r2SCAN on r2SCAN+rVV10 geometries run on clean (110)-oriented RuAl surface, surface Ru atom (bonded to 6 Al and 4 Ru, and to 2 C of the adsorbate; 0.2 Å above the adsorbate-free surface's top heavy atom) beside intact adsorbed tricarbonyl(1,3-cyclohexadiene)ruthenium, coverage 1.00 × 10¹⁴ cm⁻² finished: Q_Bader of Ru (ground state) = -1.00 e, q_Bader(Ru) with the core hole (hole charge included) = -0.99 e
r2SCAN on r2SCAN+rVV10 geometries run on Ru(0001), with a full layer of H in fcc hollows, surface Ru atom (bonded to 9 Ru, and to F of the adsorbate; level with the adsorbate-free surface's top heavy atom) beside adsorbed atomic F, coverage 0.99 per nm² (remark: at best metastable, as a reacted form is lower) finished: Q_Bader of Ru (ground state) = 0.44 e, q_Bader(Ru) with the core hole (hole charge included) = 0.11 e